First-principles data

BaZnP (C2/m), (010) surface, 12.5 Å film | r2SCAN | calculated direct gap Eg,dir 0.196 eV
BeHg3CdSTe4 (Pm) | r2SCAN | ΔH_mix relative to Cd4BeSTe4 (R3m) and Hg4BeSTe4 (R3m) 6.319 meV/atom
Al3InAs2Sb2(11-20) (P3m1), 8.5 Å thick | optB88-vdW (remark: doubtful: it includes the strain energy of another functional's geometry) | surface energy 0.49 J m-2
Hf3ZrBi2P2 (P3m1) | r2SCAN | average DOS within approximately ±0.4 eV of the Fermi level 0.294 states/eV per atom
CsAg3Se2 (C2/m), Mg substituting for Ag (next to 6 Ag and 3 Se), 1 in 18 | r2SCAN | unit-cell edge length a 16.77 angstrom | lattice parameter b 4.453 angstrom | c 9.287 angstrom | doped-site bond distance d_avg, averaged over the 9 nearest neighbours 2.898 angstrom | ΔV_atom/V_atom 1.427 %
Cu2Ni3Ru2 (R3m) | r2SCAN | average DOS within approximately ±0.2 eV of the Fermi level 1.005 states/eV per atom | spin polarization near the Fermi level -38.38 % | maximum local spin moment 0.732 Bohr magnetons
SnGa2AuSr(010) (Imm2), 9.3 Å thick | PBEsol (remark: doubtful) | average DOS within approximately ±0.2 eV of the Fermi level 0.461 states/eV per atom
Cr5B2Ge (I4/mcm), neutral C at an interstitial site, cell size N_atoms = 32 | SCAN | average DOS within approximately ±0.4 eV of the Fermi level 0.896 states/eV per atom
zircon-type LuVO4 (I41/amd), Nb substituting for Lu, 1 in 6 | r2SCAN | unit-cell edge length a 6.960 angstrom | c 6.188 angstrom | doped-site bond distance d_avg, averaged over the 8 nearest neighbours 2.187 angstrom | ΔV_atom/V_atom -2.002 %
LaSeCl(100) (Pnma), 11.3 Å thick | r2SCAN | VBM depth below vacuum 5.97 eV
GaZnAg(11-20) (P3m1), 8.8 Å thick | PBEsol | work function φ 4.40 eV
InPd6Sb (P-6m2), Zn substituting for In, on 1 of 6 sublattice sites | PET-OMAD-S (machine-learned potential) | energy of substitution 0.43 eV
1T-NbS2 (P-3m1) | HSE06+D3(BJ) | average DOS within approximately ±0.4 eV of the Fermi level 0.399 states/eV per atom
CdBaP2O7 (P-1), N substituting for O (site 2 of 7), on 1 of 28 sublattice sites | HSE06 | unit-cell edge length a 5.701 angstrom | lattice parameter b 7.126 angstrom | c 7.716 angstrom | average nearest-neighbor distance at the doped site 1.642 angstrom | ΔV_atom/V_atom 0.985 %
Ga2Ru2La (I4/mmm), Pt substituting for Ru, on 1 of 10 sublattice sites | r2SCAN | unit-cell edge length a 4.440 angstrom | c 9.557 angstrom | doped-site bond distance d_avg, averaged over the 4 nearest neighbours 2.521 angstrom | ΔV_atom/V_atom 0.057 %
HfNiGe2 (P4/nmm), (100) surface, 3.8 Å film | HSE06 (remark: doubtful) | average DOS within approximately ±0.2 eV of the Fermi level 0.626 states/eV per atom